DFT results

1. (001) Ir2 Y5 surface (space group C2/c, No. 15), 7.1-Å-thick slab: r2SCAN meta-GGA specific surface energy 1.23 J m-2
2. (010) O3 Rb1 V1 surface (space group Pbcm, No. 57), 11.3-Å-thick slab: BLYP (remark: doubtful: it includes the strain energy of another functional's geometry) specific surface energy 0.15 J m-2
3. Ni3GeSi (space group P-6m2), (11-20) surface, 9.5 Å film: HSE06 hybrid DFT (remark: doubtful: it includes the strain energy of another functional's geometry) specific surface energy 1.71 J m-2
4. (001) ordered Sc₀.₆Ga₀.₄N surface (space group Immm, No. 71), 7.7-Å-thick slab: r²SCAN+SOC (remark: doubtful: it includes the strain energy of another functional's geometry) specific surface energy 2.80 J m-2
5. (010) O4 Sr1 W1 surface (space group P2/c, No. 13), 17.3-Å-thick slab: r2SCAN meta-GGA (remark: doubtful: it includes the strain energy of another functional's geometry) specific surface energy 0.54 J m-2
6. (010) ordered Hg₀.₂Zn₀.₈S₀.₆Te₀.₄ surface (space group Cm, No. 8), 4.1-Å-thick slab: r²SCAN+rVV10+SOC (remark: doubtful: it includes the strain energy of another functional's geometry) specific surface energy 0.35 J m-2
7. (100) Co1 Ni4 Pt2 surface (space group C2/m, No. 12), 8.4-Å-thick slab: HSE06 hybrid DFT (remark: doubtful: it includes the strain energy of another functional's geometry) specific surface energy 1.75 J m-2
8. (110) Co1 Ir1 Zn1 Zr1 surface (space group F4̄3m, No. 216), 8.7-Å-thick slab: DFT (PBEsol) specific surface energy 2.07 J m-2